Calculated properties

Q: What does r²SCAN+U give for Ni3PtO2(BO3)2 (C2/m)?
A: The shortest B–O distance is 1.34 Å, the shortest Pt–O distance is 2.01 Å and the shortest Ni–O distance is 2.02 Å.